DFT results

Si0.5Ge0.5(100)-(2×1), with one H on each dimer atom, reaction Si-H* + Ti(OiPr)4 → Si-Ti(OiPr)3* + iPrOH (ligand exchange on a hydrogen-ended surface), 1.22 nm² cell
functional: r2SCAN+rVV10
remark: not checked against measurements; crowded by its periodic images; one random arrangement of the alloy
activation barrier (from the adsorbed state): 1.23 eV
transition-state energy (relative to the separated reactants): 0.42 eV
reverse barrier (from the adsorbed products): 0.46 eV

gas-phase SiCl⁺ production via e⁻ + Si(SiH₃)Cl → SiCl⁺ + SiH₃ + 2e⁻
functional: CCSD(T)//ωB97X-D3(BJ)
remark: not checked against measurements
thermochemical threshold energy at 0 K: 9.72 eV

amorphous 5:1:6 indium-gallium-zinc oxide, Zn atom (bonded to 4 O at 1.90 to 2.16 Å), defect-free, melt-quenched sample 2
functional: r2SCAN with semicore states
remark: such values missed their lab check; a learned potential made the glass; the sign means little, as η is near 1
quadrupole coupling C_Q of ⁶⁷Zn: 23.9 MHz

amorphous indium zinc oxide (In:Zn = 2:1 in atomic ratio) with interstitial hydrogen, sample #6, 168 atoms
functional: HSE06 (relaxed in HSE06)
remark: a learned potential made the glass; not checked against measurements; the RPA puts such levels lower in energy
transition level below conduction band (+1/-1, between each charge's most stable site, counting only the hydride at -1): -1.20 eV
transition level below conduction band (+1/-1, between each charge's most stable site): -0.84 eV

hydrogenated amorphous silicon nitride (SiN:H) with 20% H (modelled as Si44N62H26), reaction Si-H + HBr → Si-Br + H2 of one molecule with one Si-H bond, at one 1.47 Å bond picked as typical, with the attacked Si bonded to 1 H and 3 N, and the leaving H to 1 Si, at the transition state
functional: r2SCAN+rVV10
remark: the glass is a bond-switching model; the highest of 2 saddles
Bader charge of the attacked Si: 2.89 e
Bader charge of the leaving H: 0.10 e
Bader charge of the molecule's Br: -0.63 e
Bader charge of the transferred H: -0.14 e

isolated H⁰–Ta⁰ atom pair, lowest-energy electronic solution found, vs. two non-interacting atoms
functional: scalar-relativistic LDA
remark: not checked against measurements; lacks spin-orbit coupling, which matters here
interaction energy (1 Å apart): 7.533 eV
interaction energy (1.1 Å apart): 3.461 eV
interaction energy (1.2 Å apart): 0.831 eV
interaction energy (1.3 Å apart): -0.845 eV
interaction energy (1.4 Å apart): -1.876 eV

amorphous Al₂O₃ surface at a coverage of 7.2 OH per nm², surface O atom (bonded to H and 2 Al; donating an H bond to O; 2.5 Å below the adsorbate-free surface's top heavy atom) beside intact adsorbed SiCl2, surface coverage 0.90 nm⁻²
functional: PBEsol ΔSCF on r2SCAN+rVV10 geometries
remark: its lab check passed, but had no case like this; one small patch, and a learned potential made the glass; the surface is metastable, as it has a lower form; at best metastable, as a reacted form is lower; a bond of the surface opens
core-level O 1s binding energy (from the vacuum level of the adsorbate-free surface, calibrated to one measured line): 537.97 eV
core-level O 1s binding-energy shift (relative to the substrate's own line): 1.92 eV

TiO₂ in the rutile structure with Sc on 2 of the Ti sites and 1 O site left vacant in 8 formula units, lowest arrangement found, (110) film clamped to the lattice of RuO2, space group Imm2, the ideal rutile cell's axes a ≤ b
functional: r2SCAN+rVV10
remark: not checked against measurements; for one orientation of the dopants
lattice constant a: 4.567 Å
lattice constant b: 4.567 Å
lattice constant c: 3.108 Å
volume per formula unit: 32.24 Å³
largest deviation of a cell angle from 90°: 5.8 degrees

cubic Ta (No. 229), vacancy-trapped carbon, vacancies in thermal equilibrium, CH₄ and H₂ partial pressures of 1 bar each, neglecting compound formation
functional: r2SCAN
remark: not checked against measurements
log10 of the solubility in C atoms per host atom (100 °C): -25.1
log10 of the solubility in C atoms per host atom (400 °C): -11.0
log10 of the solubility in C atoms per host atom (800 °C): -4.2

product complex of the gas-phase protolysis Ru(EtCp)(dmpd) + HI → Ru(EtCp)I + Hdmpd, singlet; Hdmpd: 2,4-dimethyl-1,3-pentadiene, dmpd: 2,4-dimethylpentadienyl
functional: ωB97X-D3(BJ)
H-C distance (bond that the reaction forms): 1.09 Å
H-C Mayer bond order (bond that the reaction forms): 0.96

amorphous SiO2 of ordinary density, built by bond switching, one Ar atom, at one cell's bottleneck, in a ring of 8 Si and 8 O atoms, centred 2.03 Å from the nearest atom of the undisturbed glass, closest contact Ar to O 2.62 Å, at the transition state
functional: r2SCAN+rVV10
remark: the glass is a bond-switching model
harmonic wavenumber of the guest with the glass held still (highest mode): 260 cm-1
harmonic wavenumber of the guest with the glass held still (2nd highest mode): 110 cm-1

isolated Ar⁰–Sc⁰ atom pair, energies in the center-of-mass system, collision at zero impact parameter, lowest state found
functional: scalar-relativistic LDA
remark: not checked against measurements
distance of closest approach (at 1 eV): 2.095 Å
distance of closest approach (at 3 eV): 1.858 Å
distance of closest approach (at 10 eV): 1.571 Å
distance of closest approach (at 30 eV): 1.282 Å
distance of closest approach (at 100 eV): 0.955 Å
distance of closest approach (at 300 eV): 0.717 Å

amorphous ZrSiO4, reaction Zr-O + H2O → Zr-OH + H-O of one molecule with one Zr-O bond, at one 2.07 Å bond picked for a low transition state, with the attacked Zr bonded to 5 O, and the leaving O to 3 Zr at angles of 99° and 155° to the bond, with the molecule beside it, before it reacts
functional: r2SCAN+rVV10
remark: a learned potential made the glass; other bonds change too
distance from the attacked Zr to the leaving O: 2.07 Å
distance from the attacked Zr to the molecule's O: 2.54 Å
distance from the molecule's O to the transferred H: 0.99 Å
distance from the leaving O to the transferred H: 2.57 Å

SiH₂N(C(CH₃)(NCH₃))(CH₃)(ads) on Cu(111)
functional: r2SCAN+rVV10//rev-vdW-DF2
remark: the same calculation in rev-vdW-DF2 missed its lab check
formation energy (against CH4(g), NH3(g), SiH4(g) and H2(g)): 3.16 eV

polar orthorhombic (Pca21) HfO₂ with Be on 9.38% of the cation sites and compensating vacancies on 4.69% of the O sites, zero stress, single Hf₂₉Be₃O₆₁ SQS, homogeneous polarization switching via the tetragonal phase
functional: r2SCAN+rVV10
remark: not checked against measurements; the polar phase is strongly distorted; a more distorted form of the stress-free polar phase is lower; the tetragonal structure is distorted; the reversed state isn't stable
barrier to reach the tetragonal phase: 12.1 meV per formula unit

Si(100) 2×1 with both atoms of every dimer bearing one H, and Cl in place of 0.8 H per nm², cell area 1.18 nm²
functional: r2SCAN+rVV10
remark: this method missed its lab check on level shifts
shift of the vacuum level from the unmodified surface (against the potential deep in the slab): 0.21 eV

amorphous 2:1:2 indium-gallium-zinc oxide, Ga atom (bonded to 4 O; 2.93 Å from the defect) at interstitial H (charge -1; as a hydroxyl; nearest metals Zn at 2.5 Å, In at 2.7 Å, Ga at 2.7 Å, Ga at 2.9 Å and Ga at 3.0 Å)
functional: LAK on r2SCAN geometries
remark: such values missed their lab check; a learned potential made the glass; it may ionize in a larger cell; metals trap two of the electrons, and in HSE06 such forms are almost never as stable as charge +1; includes a lasting rearrangement of the glass
quadrupole coupling C_Q of ⁷¹Ga: 26.7 MHz

tetragonal ZrO₂ (P42/nmc) whose cation sites are 6.25% Y and 6.25% Ga and whose O sites are 3.12% vacant for charge compensation, unstressed, disorder represented by a single Zr₂₈Y₂Ga₂O₆₂ quasirandom cell
functional: r2SCAN+rVV10
remark: not checked against measurements
shortest edge of the pseudocubic cell: 5.088 Å
middle edge of the pseudocubic cell: 5.126 Å
longest edge of the pseudocubic cell: 5.129 Å

clean InP(110), reaction Mg(C5H5)2(g) → MgC5H5* + C5H5* (dissociative adsorption; MgC5H5 goes to the In atom and C5H5 to the P atom) at two top atoms that surface each other across a trough (bare In and bare P), 1.47 nm² cell
functional: transition-state theory on HSE06-D3(BJ)//r2SCAN+rVV10
remark: r2SCAN+rVV10 missed its lab check on barriers; a lower path may exist
log10 of the rate constant of crossing the barrier in s⁻¹ (from an intermediate, 400 °C): 1.8
log10 of the rate constant of crossing the barrier in s⁻¹ (from an intermediate, 550 °C): 3.6
log10 of the rate constant of crossing the barrier in s⁻¹ (from an intermediate, 700 °C): 4.9

amorphous In-Ga-Zn oxide (In:Ga:Zn = 2:1:1), In atom (bonded to 4 O; to 5 O without the defect; 2.79 Å from the defect) at an O vacancy (charge +2; the missing O was bonded to 3 In and 1 Zn; nearest metals Zn at 2.1 Å, In at 2.2 Å, In at 2.8 Å, In at 2.9 Å and Ga at 3.1 Å)
functional: r2SCAN
remark: not checked against measurements; a learned potential made the glass; includes a lasting rearrangement of the glass; without the cell's charged background, about 0.2 eV higher per unit of positive charge; with the core hole its sign may differ
initial-state In 1s binding-energy shift (relative to its element's mean in the defect-free film): 0.27 eV
initial-state In 1s binding-energy shift (relative to the same atom without the defect): 0.06 eV

the reaction Ta(CH3O)5(g) + 3 Al(CH3)3(g) → Al3Ta(s) + 5 CO(g) + 3 H2(g) + 9 CH4(g)
functional: RPBE//rev-vdW-DF2
remark: this method missed its lab check, putting depositions too far uphill
electronic reaction energy: 2.78 eV
reaction free energy with each gas at 1 bar (200 °C): -5.40 eV
reaction free energy with each gas at 1 bar (300 °C): -6.88 eV
reaction free energy with each gas at 1 bar (400 °C): -8.33 eV

isolated Br⁰–Rh⁰ atom pair, lowest-energy electronic solution found, vs. two non-interacting atoms
functional: scalar-relativistic MP2
remark: not checked against measurements
interaction energy (1 Å apart): 177.2 eV
interaction energy (1.1 Å apart): 109.0 eV
interaction energy (1.2 Å apart): 66.61 eV
interaction energy (1.3 Å apart): 40.39 eV
interaction energy (1.4 Å apart): 23.95 eV
interaction energy (1.5 Å apart): 13.54 eV

EuGe2-type CaSi₂, at the r2SCAN equilibrium geometry
functional: LAK + Boltzmann transport with a constant relaxation time
remark: the same calculation in r2SCAN missed its lab check on Hall coefficients for a constant mean free path; the mean Hall coefficient's sign depends on the scattering that is assumed
ordinary weak-field Hall coefficient at 295 K (negative if electron-like) (field along a): 1.43 ×10⁻¹⁰ m³/C
ordinary weak-field Hall coefficient at 295 K (negative if electron-like) (field along c): -11.4 ×10⁻¹⁰ m³/C
ordinary weak-field Hall coefficient at 295 K (negative if electron-like) (averaged over directions): -2.85 ×10⁻¹⁰ m³/C

Mo(110)-(2×1)-O (θ = 1/2, 3-fold hollow sites), Cl atom (bonded to Mo, and to 2 Mo of the surface; one of 2 alike) of intact adsorbed MoCl5, surface coverage 0.89 nm⁻²
functional: r2SCAN ΔSCF on r2SCAN+rVV10 geometries
remark: its lab check passed, but had no case like this; partly dissociated, with a bond stretched by over 18%; at best metastable, as a reacted form is lower
core-level Cl 2p3/2 binding energy (from the Fermi level, calibrated to one measured line): 199.01 eV

InGaZnO4 (P2/m), vacancy of O, Ga and Zn ordered in rows, charge +2, on the O site with 1 Ga at 1.94 Å and 3 In at 2.21 to 2.23 Å, atom: O with 2 Ga at 1.89 to 1.90 Å and 2 Zn at 2.06 Å, 4.1 Å from the defect
functional: PBEsol ΔSCF on r2SCAN geometries
remark: such values missed their lab check
core-level O 1s binding-energy shift (relative to the same site in the perfect crystal): 1.42 eV
core-level O 1s binding-energy shift (relative to the mean over O's sites in the perfect crystal): 1.52 eV

the gas-phase reaction Zr(vinyl)Cl3 → ZrHCl3 + C2H2
functional: transition-state theory on CCSD(T)//PBE0-D3(BJ)
remark: not checked against measurements; the saddle lies below the separated products
log10 of the high-pressure rate constant in s⁻¹ (200 °C): -5.5
log10 of the high-pressure rate constant in s⁻¹ (300 °C): -2.2
log10 of the high-pressure rate constant in s⁻¹ (400 °C): 0.1

β-Si₃N₄(0001) surface with initial F and NH coverages of 6.0 and 6.0 nm⁻², respectively, after uptake of 4.0 HF per nm², removal of one surface atom as NH3(g), cell area 1.50 nm²
functional: r2SCAN+rVV10
remark: not checked against measurements; a rebuilt layer, which a real surface needn't reach; an upper bound
removal energy (at the easiest site found, with any ligands taken from the surface): 1.15 eV

indium gallium oxide (amorphous, 2 In per 1 Ga), O atom (bonded to 3 In and 1 Ga; 3.43 Å from the defect) at interstitial H (charge -1; as a hydroxyl; nearest metals Ga at 2.4 Å, In at 2.5 Å, Ga at 2.6 Å, In at 2.6 Å and In at 2.7 Å)
functional: LAK on r2SCAN geometries
remark: such values missed their lab check; a learned potential made the glass; metals trap two of the electrons, and in HSE06 such forms are almost never as stable as charge +1; the sign means little, as η is near 1
quadrupole coupling C_Q of ¹⁷O: 1.72 MHz

In in place of one Sc atom 2.6 Å below the Al/Sc-terminated Al3Sc(111) surface, In relaxes off the site
functional: RPBE on rescaled rev-vdW-DF2 geometries
remark: the same calculation in rev-vdW-DF2 missed its lab check on pure metals
substitution energy (In taken from gaseous InH3 minus 3/2 H2, Sc returned to solid Sc): 0.93 eV
segregation energy (from the like site 4.9 Å deep, negative if this site is favored): -0.67 eV

Ruddlesden-Popper Sr3Ti2O7, (001) film at -2% biaxial strain, space group Ccce, the ideal Ruddlesden-Popper cell's axes a ≤ b
functional: r2SCAN+rVV10
remark: not checked against measurements
lattice constant a: 3.813 Å
lattice constant b: 3.813 Å
lattice constant c: 20.607 Å
volume per formula unit: 149.78 Å³
mean bond angle at the anions that join octahedra: 174.3 degrees

cubic HfN (No. 225), vacancy-assisted gold migration, occupying the N lattice site, associated with a missing N atom
functional: r2SCAN
remark: not checked against measurements
solute-vacancy binding energy (positive if they attract): 0.18 eV

gas-phase reaction W(CO)5(thf) → W(CO)4(thf) + CO, thf: tetrahydrofuran
functional: a collision-limit estimate on PBE0-D3(BJ)
remark: not checked against measurements
log10 of an upper bound on the high-pressure rate constant in s⁻¹ (200 °C): -0.9
log10 of an upper bound on the high-pressure rate constant in s⁻¹ (300 °C): 2.4
log10 of an upper bound on the high-pressure rate constant in s⁻¹ (400 °C): 4.7